{"compound": "the reaction CH3CH2OH* → CH2CH2OH* + H* on Mo(110) precovered with 8.9 Cl per nm²", "system": "1.12 nm² cell", "method": "harmonic transition-state theory on optB88-vdW//rev-vdW-DF2", "remark": "the same calculation in rev-vdW-DF2 missed its lab check on clean surfaces' barriers; the layer rearranges into a higher form than its reference, and a lower one may exist", "200 °C forward rate constant, log10(k/s⁻¹)": -7.7, "300 °C forward rate constant, log10(k/s⁻¹)": -4.5, "400 °C forward rate constant, log10(k/s⁻¹)": -2.1, "log10 kb (s⁻¹ per site, unit coverages) at 300 °C": 7.7, "log₁₀ of the reaction probability per gas-surface collision at 300 °C, without blocking by the layer": -17.1}
{"compound": "reaction Rh(acac)(cod)* → Rh(CH3C(O)CHC(CH2)O)(cod)* + H* on Rh(211) precovered with 1.1 acac per nm²", "system": "1.78 nm² cell, acac: acetylacetonate, cod: 1,5-cyclooctadiene", "method": "harmonic transition-state theory on r²SCAN+rVV10//rev-vdW-DF2", "remark": "the same calculation in rev-vdW-DF2 missed its lab check on clean surfaces' barriers; the slab's lower magnetic state isn't used; may be too fast, as any rise to the separated fragments isn't counted", "200 °C forward rate constant, log10(k/s⁻¹)": 10.0, "300 °C forward rate constant, log10(k/s⁻¹)": 10.4, "400 °C forward rate constant, log10(k/s⁻¹)": 10.8, "log₁₀ of the reaction probability per gas-surface collision at 300 °C, without blocking by the layer": 0.0}
{"compound": "dissociation step *Ir(CH2CHCH2)3 → *Ir(CH2CHCH2)2 + *CH2CHCH2 on H/Ir(211) with 5.5 H atoms per nm² already on the surface", "system": "surface cell area 1.82 nm²", "method": "harmonic transition-state theory on optB88-vdW//rev-vdW-DF2", "remark": "the same calculation in rev-vdW-DF2 missed its lab check on clean surfaces' barriers; may be too fast, as any rise to the separated fragments isn't counted", "200 °C forward rate constant, log10(k/s⁻¹)": 10.6, "300 °C forward rate constant, log10(k/s⁻¹)": 11.0, "400 °C forward rate constant, log10(k/s⁻¹)": 11.3}
{"compound": "reaction Ru(dmpd)2* + O* → Ru(CH3C(CH)CHC(CH2)CH3)(dmpd)* + OH* on Ru(0001) precovered with 7.5 O per nm²", "system": "1.59 nm² cell, dmpd: 2,4-dimethylpentadienyl", "method": "harmonic transition-state theory on optB88-vdW//rev-vdW-DF2", "remark": "the same calculation in rev-vdW-DF2 missed its lab check on clean surfaces' barriers; may be too fast, as any rise to the separated fragments isn't counted", "log10 k_fwd (s⁻¹ per site, unit coverages) at 200 °C": 1.2, "log10 k_fwd (s⁻¹ per site, unit coverages) at 300 °C": 3.3, "log10 k_fwd (s⁻¹ per site, unit coverages) at 400 °C": 4.8}